Calculated properties

transition-state theory on optB88-vdW//r2SCAN+rVV10 predicts that the reaction Ru(EtCp)* + H2 → RuH(EtCp)* + H* (with that H on an atom that held the fragment) on TiN(111), with a full layer of O in the places of the next N, and H on one O in three, carrying the product of O-H* + Ru(EtCp)2 → O-Ru(EtCp)* + EtCpH (0.93 nm² cell, gas at 10 Pa) (remark: not checked against measurements; the precursor's own reaction is doubtful; the product can fall back, so it assumes a further step that takes 1 s; the reference surface relaxed to a lower form) has a log10 of the site-normalized net reaction rate in s⁻¹ at 150 °C, with competing channels neglected of -16.3, a log10 of the site-normalized net reaction rate in s⁻¹ at 250 °C, with competing channels neglected of -15.3, a log10 of the site-normalized net reaction rate in s⁻¹ at 350 °C, with competing channels neglected of -14.6 and a log10 of the site-normalized net reaction rate in s⁻¹ at 450 °C, with competing channels neglected of -14.1.
transition-state theory on r2SCAN+rVV10 gives the reaction Ru(EtCp)2 → C14H17Ru* + H* (by C-H scission; Ru(EtCp)2 = bis(ethylcyclopentadienyl)ruthenium) at a full inhibitor layer of (dimethylamino)trimethylsilane (bound by SiMe3(NMe2) → SiC5H14N* + ½ H2; 1.9 per nm²) on bare copper(110) (1.08 nm² periodic slab, gas held at 10 Pa) (remark: not checked against measurements; assumes that the H is carried off; with estimated vibrations) a log10 of the site-normalized net reaction rate in s⁻¹ at 150 °C, with competing channels neglected of -12.3, a log10 of the site-normalized net reaction rate in s⁻¹ at 250 °C, with competing channels neglected of -10.1 and a log10 of the site-normalized net reaction rate in s⁻¹ at 350 °C, with competing channels neglected of -8.6.